{"compound": "Ru(0001) with a quarter monolayer of atomic oxygen adsorbed at hcp hollows in a (2×2) arrangement", "system": "O atom (in C8H10O2Ru; bonded to C, and to Ru of the surface; one of 2 alike) of the adsorbed product of the step Ru(dmbd)(CO)3 → Ru(dmbd)(CO)2* + CO* (dmbd = 2,3-dimethylbutadiene), surface concentration Γ = 0.99 nm⁻²", "method": "r2SCAN on r2SCAN+rVV10 geometries", "remark": "the product may have lower forms", "O Bader charge (ground state) [e]": -1.11, "Bader charge on O in the core-hole state, including the charge of the hole [e]": -0.74, "extra electrons in the adsorbate's Bader volumes with the core hole relative to the ground state (overestimate of charge transfer)": 0.87, "range (max − min) of O 1s shifts over like atoms in the initial-state approximation [eV]": 0.05}
{"compound": "polar dissociation of an isolated AlH(AsH3) molecule to AlH⁻ and AsH3⁺ by electron impact", "method": "CCSD(T)//ωB97X-D3(BJ)", "remark": "not checked against measurements; the neutral has a lower form", "thermodynamic threshold energy at 0 K [eV]": 9.64}
{"compound": "interstitial oxygen in amorphous indium gallium zinc oxide (In:Ga:Zn = 2:1:2)", "system": "averaged over sites", "method": "HSE06", "remark": "a learned potential made the glass; not checked against measurements, and a related check on crystals missed; the RPA puts such levels lower in energy", "(0/−2) charge transition level below the CBM [eV]": 0.74}
{"compound": "gaseous GeCl2(NH3)⁺", "system": "doublet, cation of: amminedichlorogermanium", "method": "ωB97X-D3(BJ)", "zero-point energy E_ZP [eV]": 1.155, "harmonic frequency of the softest vibrational mode [cm⁻¹]": 92, "highest harmonic vibrational frequency [cm⁻¹]": 3541}
{"compound": "non-crystalline SiO2 with 4.1 surface OH groups per square nanometer", "system": "reaction O-[C5H15N2Si]* + MoCl5 → O-MoCl4* + [C5H15N2Si]Cl at a full inhibitor layer of tris(dimethylamino)(methyl)silane (bound by SiMe(NMe2)3 + H* → SiC5H15N2* + C2H7N; 1.4 per nm²), supercell area 1.45 nm², p_gas = 10 Pa", "method": "transition-state theory on optB88-vdW//r2SCAN+rVV10", "remark": "not checked against measurements; one patch of a glass that a learned potential made; the adsorbed precursor is ionized, so this holds only at about one per cell; the slab has a lower form; with estimated vibrations", "common logarithm of the forward reaction rate coefficient (per second, from the adsorbed state) at 400 °C": -2.7}
{"compound": "hexagonal titanium", "space_group": "No. 194", "system": "vacancy-mediated tungsten diffusion, occupying the Ti lattice site, associated with a missing Ti atom", "method": "r2SCAN", "m_W, lowest-energy state [Bohr magnetons]": 0.0, "relaxation volume in the lowest-energy state [Å³]": -9.1, "d_min(W-Ti) in the lowest-energy configuration [Å]": 2.80}
{"compound": "gas-phase dissociative ionization e⁻ + InH3(PMe3) → InH3⁺ (as loosely held pieces) + PMe3 + 2 e⁻", "method": "B2GP-PLYP-D3(BJ)//ωB97X-D3(BJ)", "remark": "not checked against measurements", "thermodynamic threshold energy at 0 K [eV]": 10.42}
{"compound": "loss of one Cl ligand from Al(N(CH3)2)Cl2* to form Al(N(CH3)2)Cl* and Cl* on RuAl(100) with Al termination", "method": "harmonic transition-state theory on RPBE//rev-vdW-DF2", "log10 k_f(200 °C) in s⁻¹": 9.0, "log10 k_f(300 °C) in s⁻¹": 9.8, "log10 k_f(400 °C) in s⁻¹": 10.3, "base-10 logarithm of the per-site reverse rate constant in s⁻¹ at 300 °C and unit coverages": 11.3, "reactive sticking coefficient at 300 °C (log10)": 0.0}